compound, symmetry, functional, calculated Eg^dir [eV]
C10H10Br4N2Pt, C2/m, HSE06+D3, 1.778